Hg2CdS3 [Cmc21] | r²SCAN+rVV10 | rms displacement at 298 K (Hg, a) 0.189 Å | rms displacement at 298 K (Hg, b) 0.192 Å | rms displacement at 298 K (Hg, c) 0.202 Å | rms displacement at 298 K (Cd, a) 0.149 Å | rms displacement at 298 K (Cd, b) 0.148 Å | rms displacement at 298 K (Cd, c) 0.153 Å
ordered Mg0.5Cd0.5Te [#38] | r²SCAN+rVV10 | rms displacement at 298 K (Te, a) 0.139 Å | rms displacement at 298 K (Te, b) 0.149 Å | rms displacement at 298 K (Te, c) 0.153 Å